crystal	system	method	remark	result
amorphous Si3N4 with NH2 and NH surface densities of 4.3 and 4.3 nm⁻²	etch step (*N)3Si(NH2) + HF(g) + H2O(g) → (*N)2SiF(NH2) + *NH + H2O(g) (HF breaking the Si-N back bond, with H2O as the proton's relay), scission of the 1.79 Å bond at the Si with starting Si-N bonds of 1.73, 1.73, 1.79 and 1.79 Å, in-plane cell area 1.16 nm²	r2SCAN+rVV10	not checked against measurements; a better way to the gas may need less; its edge-sharing tetrahedra may be unusually reactive; one patch of a glass that a learned potential made; one site of one small amorphous model; the surface is metastable, as it has a lower form	E_des of the gaseous product 0.57 eV
amorphous SiO2 surface bearing 4.1 OH per square nanometer	etch step (*O)SiF3 + H2S(g) → *OH + SiF3(SH)(g) (H2S breaking the last Si-O back bond; once the site has reacted with 2 HF), Si site with initial Si-F bond lengths of 1.56, 1.57 and 1.57 Å and Si-O of 1.60 Å, cleavage of the 1.60 Å bond, 1.45 nm² surface cell	RPBE//r2SCAN+rVV10	not checked against measurements; a better way to the gas may need less; one patch of a glass that a learned potential made; one site of one small amorphous model; the surface is metastable, as it has a lower form	E_des of the gaseous product -0.13 eV
Si(111) terminated with one Cl per outermost Si atom	etch step (*Si)SiCl3 + *Si-Cl → *Si-*Si + SiCl4(g), where the two that stay were already bonded before the step (SiCl4 leaving, with a neighbour's Cl; once the site has reacted with 2 HCl), in-plane supercell area: 1.15 nm2	HSE06-D3(BJ)//r2SCAN+rVV10 with a ωB97M-V cluster correction	r2SCAN+rVV10 missed its lab check on desorption; a better way to the gas may need less; includes the strain of a crowded layer	E_des(product) 0.69 eV
hydroxylated monoclinic-phase HfO2 (-111), OH site density 2.3 per nm² terminal plus 2.3 per nm² bridging	reaction O-H* + Zr(NMe2)4 → O-Zr(NMe2)3* + HNMe2 (first ligand exchange), 1.31 nm² simulation cell	HSE06-D3(BJ)//r2SCAN+rVV10	not checked against measurements; includes a rearrangement after desorption	energy required to desorb the gaseous product -0.17 eV